r²SCAN gives Ti4SiN3 (space group P6_3/mmc) a lowest energy change on exchanging the positions of two dissimilar atoms of 3.38 eV. r²SCAN gives Rh2In3 (space group P-3m1) a lowest energy change on exchanging the positions of two dissimilar atoms of 2.09 eV. HSE predicts that Cu12Sb3AsS16 (space group Amm2) has a lowest energy change on exchanging the positions of two dissimilar atoms of -0.04 eV. r²SCAN gives Mn3Ir (space group P6_3/mmc) a lowest energy change on exchanging the positions of two dissimilar atoms of 0.64 eV. r²SCAN predicts that U3Co2Si7 (space group Cmmm) has a lowest energy change on exchanging the positions of two dissimilar atoms of 1.88 eV. r²SCAN gives Y4RuIn (space group F-43m) a lowest energy change on exchanging the positions of two dissimilar atoms of 1.28 eV. r²SCAN gives MgAl2GeN4 (space group I-42m) a lowest energy change on exchanging the positions of two dissimilar atoms of 0.44 eV. r2SCAN+rVV10 gives Ho4OsGe (space group Pnma) (elements: metals) a lowest energy change on exchanging the positions of two dissimilar atoms of 0.98 eV. r²SCAN predicts that YAu6Si2 (space group P4/mmm) has a lowest energy change on exchanging the positions of two dissimilar atoms of 0.61 eV. r2SCAN+rVV10 gives SnIrSe (space group P2_1/c) a lowest energy change on exchanging the positions of two dissimilar atoms of 4.74 eV. r2SCAN+rVV10 gives Bi4As2S3 (space group P-3m1) a lowest energy change on exchanging the positions of two dissimilar atoms of 1.22 eV. r²SCAN predicts that Sr3Ga2As4 (space group C2/c) has a lowest energy change on exchanging the positions of two dissimilar atoms of 3.03 eV.